optB88-vdW//r2SCAN+rVV10 run on amorphous HfO2 with 6.7 OH per 100 Å² of surface, reaction O-H* + Mo(PhEt)2 → O-Mo(PhEt)(PhEt·H)* (Mo(PhEt)2 = bis(ethylbenzene)molybdenum), surface cell area 1.19 nm² (remark: not checked against measurements; one patch of a glass that a learned potential made) finished: E(adsorbed products) − E(separated reactants) = -1.21 eV
r2SCAN+rVV10 run on methylated amorphous SiO2 as a model for SiOCH, with 2.8 Si–CH3 nm⁻² and 1.4 OH nm⁻², reaction O-H* + Ir(MeCp)(chd) → O-Ir(chd)* + MeCpH (Ir(MeCp)(chd) = (1,3-cyclohexadiene)(methylcyclopentadienyl)iridium), surface cell area 1.45 nm² (remark: not checked against measurements; one patch of a glass that a learned potential made; the slab may have a lower form) finished: E(adsorbed products) − E(separated reactants) = 0.02 eV, reaction energy between isolated reactants and isolated products = 1.38 eV, ΔE, separated reactants → separated products, annealed surface = 1.20 eV, E_des of the gaseous product = 1.37 eV
optB88-vdW//r2SCAN+rVV10 run on amorphous MoO3 with 4.1 OH/nm² (model of the native oxide on Mo), reaction [C6H6N]* + Ru(EtCp)2 → EtCp* + [C6H6N]Ru(EtCp) (Ru(EtCp)2 = bis(ethylcyclopentadienyl)ruthenium) at a full inhibitor layer of aniline (bound by aniline + OH* → C6H6N* + H2O; 2.7 per nm²), surface cell area 1.46 nm² (remark: not checked against measurements; one patch of a glass that a learned potential made) finished: E(adsorbed products) − E(separated reactants) = 0.59 eV, reaction energy between isolated reactants and isolated products = 2.55 eV
optB88-vdW//r2SCAN+rVV10 run on disordered RuO2 layer on Ru(0001), with 3.8 OH per nm² (a model of ruthenium's native oxide), reaction Ru(EtCp)2 → Ru(EtCp)* + EtCp* (Ru(EtCp)2 = bis(ethylcyclopentadienyl)ruthenium), 1.57 nm² cell (remark: not checked against measurements; its electronic state is in doubt; one patch of a glass that a learned potential made) finished: E(adsorbed products) − E(separated reactants) = 0.21 eV
RPBE//r2SCAN+rVV10 run on bare TiN(100), reaction SiMe2(nOct)(NMe2) → C12H28NSi* + H* (by C-H scission, with the H going to the surface's N; SiMe2(nOct)(NMe2) = (dimethylamino)dimethyl(octyl)silane), 1.78 nm² cell (remark: not checked against measurements) finished: E(adsorbed products) − E(separated reactants) = 2.50 eV
optB88-vdW//r2SCAN+rVV10 run on Cu(100) surface with a c(2×2) half layer of Cl in fourfold hollows, reaction RuO4 → RuO3* + O*, surface cell area 1.01 nm² (remark: not checked against measurements; other bonds change too) finished: annealed-surface reaction energy, separated reactants to adsorbed products = -0.13 eV
optB88-vdW//r2SCAN+rVV10 run on amorphous Si3N4 functionalized with fluorine at 4.3 atoms/nm² and NH at 4.3 groups/nm², reaction N-H* + Ru(PhEt)(Et-chd) → N-Ru(Et-chd)(PhEt·H)* (Ru(PhEt)(Et-chd) = (1-ethyl-1,4-cyclohexadiene)(ethylbenzene)ruthenium), surface cell area 1.16 nm² (remark: not checked against measurements; its edge-sharing tetrahedra may be unusually reactive; one patch of a glass that a learned potential made; the slab has a lower form) finished: annealed-surface reaction energy, separated reactants to adsorbed products = -0.37 eV
r2SCAN+rVV10 run on bare molybdenum(110), reaction [O]* + MoO2Cl2 → Cl* + [O]MoO2Cl* at a full inhibitor layer of CF3COOH (bound by CF3COOH → C2OF3* + O* + ½ H2; 3.9 per nm²), surface cell area 1.54 nm² (remark: not checked against measurements; what leaves is a radical) finished: reaction energy between isolated reactants and isolated products = 3.56 eV
r2SCAN+rVV10 run on OH-covered wurtzite CoO(0001) (5.7 bridging OH/nm²) as a model for the native oxide on Co, reaction Hf(NO3)4 → Hf(NO3)3* + NO3*, surface cell area 1.40 nm² (remark: not checked against measurements) finished: E(adsorbed products) − E(separated reactants) = -3.25 eV
r2SCAN+rVV10 run on bare W(110), reaction Mo(cht)(CO)3 → Mo(cht)(CO)2* + CO* (Mo(cht)(CO)3 = tricarbonyl(cycloheptatriene)molybdenum) at a full inhibitor layer of ethanol (bound by EtOH → C2H5O* + ½ H2; 6.7 per nm²), less one molecule per cell,, 1.48 nm² cell (remark: not checked against measurements; the reference layer relaxed to a lower form) finished: E(adsorbed products) − E(separated reactants) = -0.80 eV
r2SCAN+rVV10 run on bare ruthenium(0001), reaction [C6H5FN]* + Ru(tmm)(CO)3 → [C6H5FN]Ru(tmm)(CO)2* + CO (Ru(tmm)(CO)3 = tricarbonyl(trimethylenemethane)ruthenium) at a full inhibitor layer of FC6H4NH2 (bound by FC6H4NH2 → C6H5NF* + ½ H2; 2.5 per nm²), less one molecule per cell,, surface cell area 1.57 nm² (remark: not checked against measurements) finished: E(adsorbed products) − E(separated reactants) = -1.15 eV, reaction energy between isolated reactants and isolated products = 0.71 eV
optB88-vdW//r2SCAN+rVV10 run on Si(100)-(2×1), with one NH2 and one H on each dimer, and every NH2 on the same side of the row, reaction [C4H9S]* + MoO2Cl2 → Cl* + [C4H9S]MoO2Cl at a full inhibitor layer of butanethiol (bound by BuSH + NH2* → C4H9S* + NH3; 3.4 per nm²), 1.18 nm² cell (remark: not checked against measurements) finished: E(adsorbed products) − E(separated reactants) = -0.71 eV, reaction energy between isolated reactants and isolated products = 0.31 eV